Relaxed structures from a DFT study of Zn on S's site in free-standing monolayer 2H-MoS2

They can include metastable forms and reference structures, such as a clean host or a free molecule. Learned potentials proposed many of the starting structures, and made any amorphous part.

A slab (Mo36S71Zn, charge -1, net moment 1 μB), relaxed in HSE06:
108
Lattice="18.902 0 0 -9.451 16.3696 0 0 0 19" pbc="T T F"
S 3.206 1.803 7.845
S 15.704 1.8 7.841
S 7.839 15.436 7.842
S 0.004 1.823 7.89
S 6.322 1.815 7.885
S 9.454 1.816 7.895
S 12.587 1.815 7.887
S 7.887 4.55 7.895
S 11.031 4.549 7.9
S 14.178 4.548 7.897
S -1.571 4.561 7.866
S 1.586 4.594 7.85
S 4.741 4.556 7.883
S -3.15 7.275 7.902
S 0 7.277 7.897
S 3.157 7.292 7.887
S 6.308 7.284 7.896
S 9.458 7.281 7.904
S 12.606 7.278 7.907
S -4.726 10.004 7.91
S -1.579 10.001 7.904
S 1.57 10.004 7.897
S 4.725 10.007 7.897
S 7.88 10.009 7.901
S 11.03 10.009 7.907
S -6.3 12.733 7.901
S -3.152 12.727 7.903
S -0.007 12.725 7.899
S 3.138 12.723 7.891
S 6.292 12.725 7.889
S 9.453 12.737 7.899
S 4.698 15.445 7.875
S -7.859 15.458 7.862
S -4.718 15.455 7.893
S -1.574 15.453 7.895
S 1.562 15.452 7.89
Mo 3.159 0.018 9.424
Mo 6.308 -0.001 9.439
Mo 4.746 2.726 9.421
Mo 7.883 2.728 9.441
Mo 11.025 2.725 9.443
Mo 14.167 2.714 9.429
Mo 17.262 2.701 9.368
Mo 1.658 2.761 9.354
Mo 0.015 5.448 9.428
Mo -3.141 5.45 9.437
Mo 3.159 5.471 9.421
Mo 6.311 5.462 9.437
Mo 9.457 5.458 9.447
Mo 12.605 5.455 9.447
Mo -1.574 8.182 9.449
Mo 1.578 8.187 9.441
Mo 4.728 8.19 9.443
Mo 7.88 8.191 9.448
Mo -0.002 10.91 9.449
Mo 3.146 10.912 9.444
Mo 6.299 10.916 9.445
Mo 9.451 10.921 9.449
Mo -4.724 13.642 9.447
Mo -1.577 13.638 9.448
Mo 1.568 13.636 9.442
Mo 4.713 13.634 9.434
Mo 7.861 13.647 9.431
Mo -7.875 13.656 9.438
Mo 9.407 16.336 9.367
Mo -0.002 16.365 9.443
Mo 3.137 16.362 9.433
Mo 6.277 16.362 9.41
Mo -4.721 8.183 9.455
Mo 11.031 8.189 9.454
Mo -6.3 10.919 9.455
Mo -3.149 10.912 9.454
S 3.147 1.833 10.968
S 6.304 1.819 10.984
S 9.452 1.815 10.99
S 12.601 1.809 10.984
S 15.76 1.792 10.972
S -1.555 4.492 10.964
S 1.588 4.524 10.966
S 4.729 4.548 10.969
S 7.878 4.548 10.989
S 11.031 4.543 10.993
S 14.186 4.533 10.982
S -3.141 7.261 10.996
S 0.006 7.261 10.983
S 3.152 7.273 10.986
S 6.303 7.277 10.99
S 9.453 7.277 10.996
S 12.606 7.272 10.999
S -4.724 10.004 11.002
S -1.573 9.999 10.999
S 1.574 10 10.994
S 4.724 10.006 10.992
S 7.875 10.012 10.995
S 11.025 10.011 11
S -6.306 12.749 10.995
S -3.152 12.734 10.998
S -0.002 12.729 10.994
S 3.145 12.73 10.989
S 6.295 12.74 10.985
S 9.446 12.752 10.983
S -7.905 15.513 10.963
S -4.73 15.471 10.98
S -1.577 15.46 10.992
S 1.571 15.456 10.988
S 4.717 15.456 10.971
S 7.861 15.493 10.969
Zn 0.059 1.875 11.159

A slab (Mo36S71Zn, charge -1, net moment 3 μB), relaxed in HSE06:
108
Lattice="18.902 0 0 -9.451 16.3696 0 0 0 19" pbc="T T F"
S 0 1.819 7.627
S 3.175 1.81 7.636
S 15.728 1.81 7.635
S -1.58 4.572 7.635
S 1.58 4.572 7.636
S -7.856 15.444 7.637
S 7.857 15.443 7.636
S 6.308 1.817 7.688
S 9.451 1.818 7.699
S 12.594 1.817 7.687
S 4.728 4.548 7.686
S 7.877 4.546 7.699
S 11.025 4.546 7.699
S 14.174 4.548 7.685
S -3.152 7.283 7.687
S 0 7.288 7.681
S 3.153 7.283 7.687
S 6.301 7.277 7.699
S 9.451 7.275 7.703
S 12.601 7.277 7.699
S -4.725 10.004 7.698
S -1.575 10.009 7.694
S 1.575 10.009 7.694
S 4.725 10.004 7.698
S 7.875 10.003 7.699
S 11.027 10.003 7.699
S -6.295 12.726 7.688
S -3.146 12.73 7.694
S 0 12.732 7.697
S 3.146 12.73 7.694
S 6.296 12.726 7.688
S 9.451 12.729 7.686
S -4.715 15.454 7.682
S -1.571 15.457 7.694
S 1.571 15.457 7.694
S 4.715 15.454 7.681
Mo 1.583 2.733 9.138
Mo 17.319 2.733 9.137
Mo 9.451 16.36 9.138
Mo 3.145 0.004 9.208
Mo 6.302 -0.001 9.235
Mo 12.6 -0.001 9.235
Mo 15.758 0.003 9.207
Mo 4.72 2.722 9.221
Mo 7.874 2.726 9.244
Mo 11.028 2.726 9.244
Mo 14.182 2.722 9.22
Mo 0 5.449 9.207
Mo -3.142 5.455 9.22
Mo 3.142 5.454 9.22
Mo 6.298 5.455 9.241
Mo 9.451 5.455 9.248
Mo 12.604 5.455 9.241
Mo -4.723 8.184 9.243
Mo -1.575 8.186 9.235
Mo 1.575 8.186 9.235
Mo 4.723 8.184 9.244
Mo 7.875 8.185 9.248
Mo 11.027 8.185 9.248
Mo -6.3 10.915 9.244
Mo -3.149 10.914 9.244
Mo 0 10.914 9.244
Mo 3.149 10.914 9.244
Mo 6.3 10.916 9.244
Mo 9.451 10.916 9.241
Mo -7.873 13.649 9.221
Mo -4.724 13.641 9.235
Mo -1.574 13.641 9.244
Mo 1.575 13.641 9.244
Mo 4.724 13.641 9.235
Mo 7.874 13.649 9.22
Mo 0 16.367 9.244
S 3.096 1.818 10.748
S 15.806 1.818 10.747
S -1.547 4.501 10.747
S 1.547 4.501 10.747
S -7.901 15.507 10.748
S 7.902 15.507 10.747
S 6.285 1.817 10.782
S 9.451 1.817 10.791
S 12.617 1.817 10.781
S 4.709 4.538 10.773
S 7.87 4.544 10.792
S 11.032 4.544 10.791
S 14.193 4.538 10.772
S -3.141 7.262 10.781
S 0 7.259 10.77
S 3.141 7.263 10.781
S 6.296 7.272 10.792
S 9.451 7.275 10.795
S 12.607 7.272 10.791
S -4.724 10.004 10.791
S -1.574 9.999 10.789
S 1.574 9.999 10.789
S 4.724 10.004 10.791
S 7.876 10.01 10.792
S 11.026 10.009 10.792
S -6.307 12.746 10.782
S -3.153 12.735 10.789
S 0 12.732 10.792
S 3.153 12.735 10.789
S 6.307 12.746 10.782
S 9.451 12.751 10.773
S -4.74 15.468 10.771
S -1.579 15.461 10.79
S 1.58 15.461 10.789
S 4.74 15.469 10.77
Zn -0.001 1.819 11.373

A slab (Mo36S71Zn, charge -1, net moment 1 μB), relaxed in HSE06:
108
Lattice="18.902 0 0 -9.451 16.3696 0 0 0 19" pbc="T T F"
S 3.194 1.799 7.84
S 15.702 1.803 7.846
S -1.587 4.598 7.846
S -7.837 15.432 7.84
S -0.003 1.821 7.887
S 6.314 1.814 7.887
S 9.449 1.816 7.894
S 12.582 1.815 7.884
S 4.722 4.547 7.897
S 7.871 4.548 7.899
S 11.015 4.549 7.894
S 1.571 4.561 7.863
S 14.162 4.556 7.881
S -3.157 7.294 7.884
S 0.001 7.28 7.893
S 3.15 7.274 7.9
S 6.296 7.277 7.906
S 9.444 7.28 7.903
S 12.594 7.284 7.894
S -4.724 10.007 7.894
S -1.569 10.006 7.894
S 1.58 10.003 7.902
S 4.727 10.003 7.909
S 7.872 10.007 7.906
S 11.023 10.008 7.899
S -6.29 12.723 7.886
S -3.137 12.724 7.889
S 0.009 12.727 7.897
S 3.154 12.728 7.902
S 6.301 12.733 7.9
S 9.45 12.735 7.897
S -4.698 15.444 7.874
S -1.561 15.452 7.889
S 1.576 15.454 7.894
S 4.722 15.457 7.893
S 7.861 15.457 7.863
Mo 12.597 0 9.438
Mo 15.748 0.017 9.425
Mo 1.634 2.703 9.366
Mo 4.732 2.713 9.429
Mo 7.876 2.725 9.442
Mo 11.02 2.727 9.44
Mo 14.159 2.727 9.419
Mo 17.253 2.771 9.354
Mo 3.14 5.45 9.437
Mo -3.158 5.473 9.419
Mo -0.017 5.451 9.425
Mo 6.296 5.453 9.447
Mo 9.445 5.457 9.446
Mo 12.592 5.462 9.435
Mo -4.728 8.19 9.44
Mo -1.577 8.189 9.438
Mo 1.574 8.183 9.446
Mo 11.022 8.19 9.446
Mo -6.297 10.915 9.442
Mo -3.145 10.912 9.441
Mo 0.004 10.911 9.446
Mo 9.451 10.918 9.447
Mo -7.86 13.643 9.428
Mo -4.712 13.633 9.431
Mo -1.567 13.637 9.44
Mo 1.579 13.639 9.446
Mo 4.726 13.643 9.446
Mo 7.876 13.654 9.436
Mo -9.399 16.331 9.366
Mo -6.279 16.357 9.408
Mo -3.137 16.362 9.431
Mo 0.004 16.365 9.441
Mo 4.721 8.182 9.454
Mo 7.871 8.187 9.453
Mo 3.151 10.913 9.453
Mo 6.301 10.918 9.454
S 3.136 1.79 10.969
S 6.299 1.809 10.983
S 9.45 1.815 10.989
S 12.601 1.82 10.983
S 15.761 1.837 10.965
S -1.586 4.53 10.965
S 1.55 4.492 10.962
S 4.714 4.532 10.981
S 7.871 4.542 10.993
S 11.025 4.547 10.988
S 14.174 4.548 10.967
S -3.151 7.275 10.983
S -0.006 7.263 10.98
S 3.14 7.261 10.995
S 6.296 7.271 10.999
S 9.449 7.276 10.995
S 12.6 7.276 10.987
S -4.723 10.006 10.989
S -1.574 10.001 10.991
S 1.574 10 10.997
S 4.725 10.004 11.001
S 7.878 10.01 10.998
S 11.028 10.01 10.993
S -6.293 12.738 10.983
S -3.144 12.73 10.987
S 0.003 12.73 10.992
S 3.153 12.735 10.997
S 6.308 12.748 10.994
S 9.458 12.749 10.981
S -7.858 15.486 10.969
S -4.717 15.455 10.97
S -1.571 15.456 10.987
S 1.579 15.46 10.991
S 4.733 15.471 10.98
S 7.911 15.51 10.962
Zn -0.068 1.857 11.16

A slab (Mo36S71Zn, charge -2), relaxed in r2SCAN+rVV10:
108
Lattice="19.0338 0 0 -9.5169 16.4837 0 0 0 19" pbc="T T F"
S 3.217 1.805 7.904
S 6.359 1.825 7.946
S 12.675 1.825 7.944
S 15.819 1.805 7.902
S -1.586 4.629 7.902
S 1.586 4.628 7.904
S 4.761 4.579 7.946
S 14.273 4.58 7.944
S -3.174 7.341 7.944
S 3.175 7.341 7.945
S 0.001 7.35 7.936
S -6.332 12.811 7.946
S 6.333 12.81 7.945
S 9.518 12.817 7.945
S -7.887 15.543 7.904
S 7.887 15.542 7.903
S -4.737 15.555 7.937
S 4.738 15.555 7.936
S 0.001 1.831 7.961
S 9.517 1.827 7.956
S 7.932 4.576 7.958
S 11.101 4.576 7.957
S 6.344 7.328 7.958
S 9.517 7.325 7.961
S 12.69 7.328 7.957
S -4.755 10.075 7.956
S -1.584 10.083 7.951
S 1.585 10.083 7.951
S 4.755 10.074 7.956
S 7.929 10.072 7.957
S 11.106 10.073 7.957
S -3.163 12.817 7.952
S 0 12.82 7.953
S 3.163 12.816 7.951
S -1.578 15.561 7.952
S 1.578 15.561 7.951
Mo 1.655 2.785 9.419
Mo 17.381 2.787 9.417
Mo 9.516 16.405 9.419
Mo 4.767 2.734 9.488
Mo 7.933 2.742 9.511
Mo 11.102 2.742 9.51
Mo 14.268 2.734 9.486
Mo -3.165 5.508 9.486
Mo 0 5.515 9.48
Mo 3.165 5.507 9.487
Mo 6.343 5.493 9.506
Mo 9.517 5.492 9.514
Mo 12.692 5.493 9.505
Mo -4.754 8.245 9.51
Mo 4.755 8.245 9.511
Mo 7.929 8.242 9.514
Mo 11.105 8.242 9.514
Mo -1.584 8.254 9.501
Mo 1.585 8.253 9.502
Mo -6.339 10.99 9.511
Mo -3.167 10.991 9.511
Mo 0 10.993 9.51
Mo 3.168 10.991 9.511
Mo 6.34 10.99 9.51
Mo 9.517 10.991 9.506
Mo -7.915 13.736 9.488
Mo -4.747 13.731 9.503
Mo -1.582 13.734 9.511
Mo 1.583 13.733 9.51
Mo 4.747 13.731 9.501
Mo 7.916 13.735 9.487
Mo -6.326 16.473 9.482
Mo -3.162 16.476 9.503
Mo 0 16.478 9.511
Mo 3.163 16.476 9.501
Mo 6.327 16.472 9.48
S 3.14 1.828 11.033
S 15.895 1.828 11.03
S -1.568 4.552 11.031
S 1.567 4.551 11.032
S 4.743 4.57 11.043
S 14.291 4.569 11.041
S 0 7.327 11.049
S 9.517 12.838 11.042
S -7.945 15.598 11.032
S 4.758 15.567 11.048
S 7.944 15.596 11.032
Zn -0.001 1.832 11.098
S 6.339 1.823 11.06
S 9.518 1.827 11.067
S 12.697 1.823 11.057
S 7.926 4.575 11.065
S 11.109 4.575 11.064
S -3.162 7.323 11.057
S 3.162 7.323 11.059
S 6.34 7.322 11.065
S 9.518 7.325 11.068
S 12.695 7.322 11.064
S -4.754 10.075 11.066
S -1.584 10.074 11.066
S 1.584 10.074 11.066
S 4.755 10.075 11.067
S 7.931 10.079 11.065
S 11.104 10.079 11.065
S -6.341 12.83 11.059
S -3.169 12.821 11.066
S 0.001 12.82 11.068
S 3.17 12.821 11.066
S 6.342 12.83 11.058
S -4.757 15.567 11.05
S -1.585 15.565 11.066
S 1.587 15.565 11.065

A slab (Mo36S71Zn, charge -2, net moment 2 μB), relaxed in r2SCAN+rVV10:
108
Lattice="19.0338 0 0 -9.5169 16.4837 0 0 0 19" pbc="T T F"
S 0.001 1.837 7.73
S 3.227 1.814 7.724
S 15.81 1.813 7.726
S -1.585 4.594 7.744
S 1.59 4.602 7.738
S -7.913 15.57 7.747
S 7.908 15.563 7.742
S 6.365 1.825 7.783
S 9.518 1.827 7.797
S 12.671 1.824 7.784
S 4.768 4.583 7.781
S 7.937 4.58 7.8
S 11.102 4.58 7.801
S 14.271 4.58 7.785
S -3.173 7.329 7.794
S 0 7.328 7.786
S 3.176 7.333 7.79
S 6.348 7.334 7.804
S 9.519 7.333 7.81
S 12.69 7.332 7.807
S -4.758 10.075 7.808
S -1.586 10.072 7.802
S 1.584 10.072 7.8
S 4.758 10.076 7.805
S 7.932 10.083 7.81
S 11.104 10.083 7.811
S -6.342 12.824 7.798
S -3.166 12.812 7.8
S -0.001 12.812 7.8
S 3.164 12.812 7.798
S 6.34 12.822 7.795
S 9.518 12.835 7.799
S -4.736 15.555 7.776
S -1.578 15.556 7.793
S 1.576 15.556 7.793
S 4.732 15.553 7.773
Mo 1.639 2.728 9.228
Mo 17.4 2.712 9.238
Mo -0.012 0.022 9.264
Mo 3.191 0.015 9.312
Mo 15.84 0.007 9.31
Mo 4.769 2.736 9.32
Mo 14.268 2.733 9.323
Mo -3.162 5.485 9.328
Mo 0.004 5.476 9.319
Mo 3.167 5.49 9.323
Mo 6.346 5.495 9.348
Mo -1.582 8.237 9.349
Mo 1.584 8.238 9.347
Mo -4.75 13.737 9.348
Mo 4.748 13.735 9.345
Mo -7.927 13.762 9.339
Mo 7.924 13.758 9.337
Mo -3.163 16.477 9.34
Mo 3.162 16.476 9.34
Mo 7.934 2.743 9.351
Mo 11.101 2.742 9.352
Mo 9.519 5.496 9.359
Mo 12.692 5.493 9.351
Mo -4.753 8.241 9.36
Mo 4.756 8.242 9.356
Mo 7.931 8.249 9.363
Mo 11.105 8.249 9.365
Mo -6.342 10.999 9.362
Mo -3.168 10.987 9.361
Mo 0 10.984 9.358
Mo 3.168 10.987 9.358
Mo 6.342 10.998 9.36
Mo 9.517 11.005 9.36
Mo -1.583 13.73 9.355
Mo 1.581 13.73 9.354
Mo 0 16.476 9.352
S 3.133 1.83 10.867
S 6.337 1.825 10.896
S 9.517 1.826 10.907
S 12.698 1.823 10.897
S 15.9 1.819 10.871
S -1.561 4.496 10.855
S 1.57 4.502 10.853
S 4.745 4.565 10.882
S 7.926 4.575 10.907
S 11.109 4.574 10.909
S 14.292 4.562 10.886
S -3.158 7.304 10.903
S 0.002 7.294 10.891
S 3.162 7.306 10.9
S 6.34 7.323 10.91
S 9.518 7.329 10.917
S 12.696 7.321 10.913
S -4.755 10.074 10.916
S -1.583 10.062 10.913
S 1.584 10.062 10.911
S 4.756 10.074 10.913
S 7.931 10.088 10.916
S 11.103 10.088 10.917
S -6.348 12.847 10.906
S -3.172 12.822 10.911
S 0 12.816 10.914
S 3.171 12.82 10.91
S 6.346 12.844 10.904
S 9.516 12.86 10.898
S -7.953 15.648 10.866
S -4.764 15.578 10.888
S -1.588 15.565 10.907
S 1.587 15.564 10.906
S 4.761 15.574 10.887
S 7.943 15.642 10.869
Zn 0.014 1.902 11.276

A slab (Mo36S71Zn, charge -2), relaxed in HSE06:
108
Lattice="18.902 0 0 -9.451 16.3696 0 0 0 19" pbc="T T F"
S 3.197 1.792 7.897
S 6.317 1.811 7.939
S 12.586 1.811 7.938
S 15.705 1.792 7.896
S 4.728 4.549 7.939
S 11.024 4.545 7.95
S 14.173 4.549 7.938
S -1.575 4.601 7.896
S 1.575 4.601 7.897
S -3.152 7.293 7.938
S 0 7.298 7.934
S 3.152 7.293 7.939
S -1.573 10.014 7.947
S 1.574 10.014 7.947
S -6.286 12.722 7.939
S -3.141 12.728 7.947
S 3.141 12.728 7.947
S 6.286 12.721 7.938
S 9.451 12.728 7.938
S -7.829 15.433 7.897
S -4.706 15.449 7.935
S 4.706 15.449 7.934
S 7.829 15.432 7.896
S -1.567 15.454 7.947
S 1.567 15.453 7.947
S -0.001 1.819 7.951
S 9.451 1.814 7.951
S 7.878 4.545 7.95
S 6.3 7.278 7.95
S 9.451 7.275 7.954
S 12.602 7.278 7.95
S -4.722 10.006 7.951
S 4.721 10.006 7.951
S 7.873 10.003 7.95
S 11.029 10.003 7.95
S 0 12.732 7.951
Mo 1.646 2.769 9.402
Mo 17.256 2.77 9.402
Mo 9.45 16.288 9.402
Mo 4.736 2.716 9.472
Mo 7.878 2.724 9.496
Mo 11.024 2.724 9.495
Mo 14.166 2.716 9.471
Mo -3.145 5.472 9.472
Mo -0.001 5.474 9.467
Mo 3.145 5.472 9.472
Mo 6.3 5.456 9.49
Mo 9.451 5.455 9.498
Mo 12.602 5.456 9.49
Mo -4.723 8.189 9.496
Mo -1.575 8.197 9.489
Mo 1.575 8.197 9.489
Mo 4.723 8.189 9.496
Mo 7.874 8.186 9.498
Mo 11.028 8.186 9.498
Mo -6.296 10.914 9.496
Mo -3.146 10.916 9.498
Mo 0 10.917 9.499
Mo 3.146 10.916 9.498
Mo 6.296 10.913 9.495
Mo 9.451 10.914 9.49
Mo -7.86 13.638 9.472
Mo -4.715 13.636 9.489
Mo -1.571 13.639 9.499
Mo 1.571 13.639 9.498
Mo 4.715 13.636 9.489
Mo 7.86 13.638 9.472
Mo -6.285 16.361 9.467
Mo -3.14 16.363 9.489
Mo 0 16.364 9.498
Mo 3.14 16.363 9.489
Mo 6.286 16.36 9.467
S 3.123 1.82 11.01
S 6.295 1.813 11.036
S 9.451 1.815 11.044
S 12.607 1.813 11.036
S 15.778 1.819 11.009
S -1.563 4.524 11.01
S 1.562 4.524 11.009
S 4.712 4.539 11.018
S 7.871 4.545 11.041
S 11.031 4.544 11.041
S 14.19 4.539 11.018
S -3.142 7.273 11.036
S 0 7.275 11.027
S 3.142 7.274 11.036
S 6.296 7.272 11.041
S 9.451 7.275 11.044
S 12.606 7.272 11.041
S -4.723 10.005 11.044
S -1.573 10.005 11.045
S 1.574 10.005 11.045
S 4.723 10.005 11.044
S 7.876 10.009 11.041
S 11.026 10.009 11.041
S -6.298 12.74 11.036
S -3.148 12.733 11.045
S 0 12.732 11.048
S 3.149 12.733 11.045
S 6.298 12.74 11.036
S 9.451 12.748 11.018
S -7.89 15.483 11.01
S -4.726 15.46 11.027
S -1.575 15.458 11.045
S 1.575 15.458 11.045
S 4.726 15.46 11.027
S 7.889 15.482 11.009
Zn 0.003 1.818 11.104

A slab (Mo36S71Zn, charge +2), relaxed in HSE06:
108
Lattice="18.902 0 0 -9.451 16.3696 0 0 0 19" pbc="T T F"
S -0.003 1.817 7.684
S 3.149 1.844 7.691
S 6.297 1.828 7.735
S 9.449 1.825 7.739
S 12.601 1.828 7.735
S 15.749 1.844 7.693
S -1.601 4.532 7.693
S 1.596 4.534 7.691
S 4.73 4.549 7.74
S 14.168 4.55 7.741
S 7.876 4.55 7.742
S 11.022 4.55 7.742
S -3.161 7.267 7.735
S -0.003 7.264 7.728
S 3.157 7.267 7.735
S 6.303 7.274 7.742
S 9.449 7.274 7.745
S 12.594 7.274 7.742
S -4.734 9.999 7.739
S -1.581 9.997 7.73
S 1.577 9.997 7.73
S 4.73 9.999 7.739
S 7.876 9.998 7.742
S 11.021 9.998 7.742
S -6.313 12.727 7.735
S -3.159 12.73 7.73
S -0.002 12.73 7.73
S 3.154 12.73 7.73
S 6.309 12.727 7.735
S 9.449 12.723 7.74
S -7.901 15.445 7.693
S 7.897 15.445 7.692
S -4.736 15.464 7.728
S -1.58 15.465 7.73
S 1.575 15.465 7.73
S 4.732 15.464 7.728
Mo -0.002 0.011 9.218
Mo -1.566 2.72 9.219
Mo 1.563 2.721 9.215
Mo 3.108 0.022 9.251
Mo 6.291 0.007 9.277
Mo 9.449 0.002 9.281
Mo 12.606 0.007 9.277
Mo 15.789 0.022 9.251
Mo 4.712 2.73 9.284
Mo 7.87 2.731 9.289
Mo 11.027 2.731 9.289
Mo 14.185 2.73 9.285
Mo -0.002 5.409 9.251
Mo 3.145 5.445 9.284
Mo 15.752 5.444 9.285
Mo 6.301 5.457 9.292
Mo 9.449 5.456 9.294
Mo 12.596 5.457 9.293
Mo -1.581 8.173 9.277
Mo 1.576 8.173 9.277
Mo 4.725 8.179 9.289
Mo 7.874 8.183 9.294
Mo 11.023 8.183 9.294
Mo 14.173 8.179 9.289
Mo -3.155 10.91 9.281
Mo -0.002 10.907 9.276
Mo 3.151 10.91 9.281
Mo 6.303 10.913 9.289
Mo 9.449 10.909 9.292
Mo 12.594 10.913 9.289
Mo -4.739 13.643 9.277
Mo -1.582 13.643 9.276
Mo 1.577 13.642 9.276
Mo 4.734 13.643 9.277
Mo 7.881 13.648 9.284
Mo 11.016 13.648 9.285
S 3.101 1.812 10.808
S 6.291 1.817 10.832
S 9.449 1.816 10.834
S 12.606 1.816 10.832
S 15.796 1.812 10.808
S -1.549 4.508 10.809
S 1.545 4.508 10.808
S 4.725 4.547 10.836
S 7.874 4.545 10.842
S 11.023 4.545 10.843
S 14.172 4.547 10.837
S -0.002 7.242 10.809
S -3.148 7.268 10.833
S 3.144 7.268 10.832
S 6.298 7.275 10.842
S 9.449 7.274 10.844
S 12.599 7.275 10.843
S -4.727 10.003 10.835
S -1.576 9.996 10.825
S 1.571 9.996 10.825
S 4.722 10.003 10.834
S 7.873 10.002 10.842
S 11.025 10.002 10.843
S -6.306 12.737 10.832
S -3.157 12.735 10.825
S -0.002 12.731 10.822
S 3.153 12.735 10.825
S 6.301 12.737 10.832
S 9.449 12.728 10.836
S -7.897 15.502 10.809
S -4.755 15.475 10.809
S -1.584 15.461 10.825
S 1.579 15.461 10.825
S 4.751 15.475 10.809
S 7.892 15.502 10.808
Zn 0.016 1.823 11.316

A slab (Mo36S71Zn, charge +1, net moment 1 μB), relaxed in HSE06:
108
Lattice="18.902 0 0 -9.451 16.3696 0 0 0 19" pbc="T T F"
S 3.183 1.82 7.741
S 15.714 1.815 7.735
S 0 1.823 7.765
S 6.313 1.818 7.792
S 9.45 1.817 7.798
S 12.587 1.817 7.789
S -1.586 4.561 7.76
S 1.588 4.552 7.768
S 4.733 4.553 7.803
S 7.879 4.552 7.805
S 11.022 4.552 7.804
S 14.168 4.554 7.799
S -3.158 7.271 7.81
S 0.002 7.265 7.811
S 3.158 7.268 7.814
S 6.305 7.28 7.817
S 9.451 7.282 7.818
S 12.596 7.281 7.814
S -4.733 10.002 7.819
S -1.577 9.994 7.812
S 1.58 9.994 7.813
S 4.734 10.001 7.821
S 7.88 10.007 7.825
S 11.022 10.008 7.823
S -6.314 12.732 7.817
S -3.154 12.722 7.807
S 0.001 12.721 7.806
S 3.156 12.722 7.809
S 6.316 12.732 7.819
S 9.451 12.735 7.827
S 4.726 15.45 7.795
S -7.904 15.456 7.785
S -4.725 15.451 7.794
S -1.573 15.452 7.796
S 1.574 15.452 7.797
S 7.906 15.458 7.787
Mo 0.006 0.04 9.321
Mo 3.135 0.015 9.322
Mo 6.302 0 9.34
Mo 12.601 0 9.34
Mo 15.768 0.015 9.321
Mo 1.621 2.698 9.268
Mo 4.732 2.722 9.336
Mo 7.878 2.727 9.348
Mo 11.024 2.727 9.347
Mo 14.169 2.722 9.331
Mo 17.274 2.709 9.254
Mo 0.001 5.419 9.334
Mo 15.751 5.444 9.346
Mo -1.576 13.637 9.35
Mo 0 16.366 9.345
Mo 3.152 5.441 9.352
Mo 6.305 5.456 9.357
Mo 9.451 5.457 9.358
Mo 12.597 5.456 9.354
Mo -1.578 8.171 9.358
Mo 1.579 8.171 9.359
Mo 4.728 8.179 9.367
Mo 7.877 8.186 9.37
Mo 11.025 8.187 9.368
Mo 14.175 8.18 9.364
Mo -3.152 10.908 9.361
Mo 0.001 10.903 9.358
Mo 3.153 10.907 9.363
Mo 6.306 10.916 9.371
Mo 9.452 10.917 9.376
Mo 12.597 10.916 9.37
Mo -4.73 13.64 9.353
Mo 1.578 13.637 9.351
Mo 4.731 13.64 9.354
Mo -7.882 13.657 9.369
Mo 7.885 13.657 9.37
S 3.143 1.807 10.877
S 6.302 1.814 10.891
S 9.452 1.814 10.894
S 12.602 1.815 10.889
S 15.761 1.811 10.871
S -1.559 4.488 10.878
S 1.557 4.486 10.881
S 4.731 4.536 10.895
S 7.878 4.541 10.904
S 11.025 4.541 10.902
S 14.172 4.536 10.89
S 0 7.244 10.891
S -3.149 7.258 10.905
S 3.149 7.258 10.908
S 6.302 7.269 10.914
S 9.452 7.271 10.914
S 12.601 7.269 10.912
S -4.725 10.001 10.912
S -1.574 9.993 10.906
S 1.575 9.993 10.908
S 4.726 10.001 10.914
S 7.876 10.004 10.922
S 11.028 10.004 10.921
S -6.3 12.743 10.912
S -3.151 12.733 10.902
S 0 12.729 10.899
S 3.152 12.734 10.903
S 6.302 12.744 10.913
S 9.452 12.741 10.922
S -7.883 15.517 10.888
S -4.737 15.471 10.881
S -1.577 15.459 10.892
S 1.578 15.46 10.893
S 4.739 15.472 10.881
S 7.889 15.521 10.886
Zn -0.018 2.083 11.265
